Simulation summary

r²SCAN run on monoclinic Gd3AlTa4O12 (001) surface (Pm) (remark: may be polar) finished: surface energy = 1.7 J/m²
r2SCAN+rVV10 run on tetragonal SrPb4Se5 (I4/m) finished: mass per unit volume = 7.43 g/cm^3, energy relative to the most stable decomposition products = 5 meV per atom, crystal binding energy relative to isolated atoms = 3.80 eV per atom
r2SCAN+rVV10 run on cubic PdTe3 (Im-3m) finished: mass per unit volume = 7.85 g/cm^3, crystal binding energy relative to isolated atoms = 3.04 eV per atom, density of states at the Fermi level = 0.541 per eV per atom
r²SCAN run on monoclinic HBO2 (Cc) finished: clamped-ion dielectric permittivity ε(∞) = 2.74, frequency of the lowest Γ-point optical mode = 261 cm-1, max. Gamma-point phonon frequency (incl. LO/TO splitting) = 3316 cm-1
AMSET without the carriers' screening of phonons (r2SCAN's bands fitted to HSE06's, with spin-orbit coupling) run on altaite (PbTe) finished: μe (AMSET, 300 K) = 1456 cm² V⁻¹ s⁻¹, (S²σ)_max (n-type, T = 300 K, AMSET) = 13.0 μW/(cm K²), Seebeck coefficient calculated with AMSET at 300 K and an electron concentration of 10¹⁹ cm⁻³ = -91 μV/K, peak n-type ZT at 300 K with an assumed lattice thermal conductivity = 0.31, AMSET electron mobility along the second-best axis at 300 K = 1456 cm² V⁻¹ s⁻¹, 1/τ_POP (electrons, pure crystal, 300 K) = 24.8 per ps; vs experiment: electron mobility = 0.17 m²/(V s) (300 K, highest observed)
r²SCAN run on hexagonal ReIrB (P63mc) finished: calculated energy gap = 0.0 eV
r²SCAN run on cubic In2GaS4 (Fd-3m) finished: bulk modulus = 69 GPa
r2SCAN+rVV10 run on orthorhombic In3As2P (Imm2) finished: mean atomic volume = 27 Å³/atom
PBEsol run on tetragonal ordered Hf0.75Zr0.25O2 (P-42m) finished: calculated smallest direct gap = 4.46 eV, calculated band gap in the presence of spin-orbit coupling = 4.38 eV
r2SCAN with spin-orbit coupling run on cubic Co3Ge3Si4 (Im-3m) finished: signed inversion gap at the r2SCAN level (positive if normal, negative if inverted) = 0.38 eV
r2SCAN+U run on tetragonal MgV2SiO8 (I-42d) finished: E_form = -2.6 eV per atom
r2SCAN+rVV10 run on hexagonal Ba3CdTe5 (P63/m) finished: calculated Kane energy EP of the lowest direct interband transition = 0.23 eV
r2SCAN with spin-orbit coupling run on cubic Hg4Cd4PoTe7 (F-43m) finished: signed inversion gap at the r2SCAN level (positive if normal, negative if inverted) = -0.24 eV
r²SCAN run on orthorhombic Co3AlSi5 (051) surface (Imm2), no spin finished: surface energy = 1.8 J/m²
r²SCAN run on hexagonal NiSn (11-23) surface (P63/mmc), no spin finished: surface energy = 1.3 J/m²
r2SCAN with independent particles and HSE06's gap, at 589 nm run on tetragonal NaHoF4 (I41/a), gap: HSE06, wavelength: 589, thickness: 500 (remark: 4f levels left out) finished: refractive index at 589 nm (for photon energies below the direct gap) = 1.47, birefringence Δn at 589 nm for a photon energy below the direct gap = 0.007
r²SCAN run on tetragonal PtInTaO6 (P42nm) finished: magnetization M = 0.0 μB/atom
phonons at Γ and the response to a field (r2SCAN) run on ZnSbAs (P41212), temperature: 600, bands: hse06, carriers: electrons, doping: 19 finished: εs (AMSET input) = 12.6, effective energy of the polar optical phonons = 23 meV
r2SCAN+rVV10 run on tetragonal (SF3)(BF4) (I-42m), (110) slab finished: ionization potential = 9.4 eV
r²SCAN run on orthorhombic Mn3Ni5 (Cmmm) finished: modulus of rigidity = 95 GPa, elastic modulus (E) = 241 GPa
r²SCAN run on CuAuAl2Te4 (I-42m) finished: electronic part of the relative permittivity at the r²SCAN level = 9.37
r2SCAN+rVV10 run on Y15Bi4Mg5AsSe15 (P4/mmm), wavelength: 555, thickness: 200 finished: lowest plasma energy Ep over electric-field directions = 3.25 eV, ratio of the second-largest to the largest principal plasma energy = 1, 555 nm reflectivity = 10 %, plasmonic figure of merit −ε′/ε″ at 555 nm = 0.00, lightness in CIE L*a*b* colour space = 41, color coordinate a* = 10
HSE06 run on ZrSn3O8 (P2/c) finished: calculated smallest direct gap = 3.96 eV
r²SCAN run on orthorhombic MnPtGe (Pnma) finished: mass per unit volume = 11.04 g/cm^3, energy relative to the most stable decomposition products = 21 meV per atom, crystal binding energy relative to isolated atoms = 4.75 eV per atom, density of states at the Fermi level = 0.29 per eV per atom